DFT results

Within HSE06, Gd2AgZn (P4/mmm) (biaxially strained by +1% in the (001) plane) is found to have a calculated band gap E_g of 0.0 eV.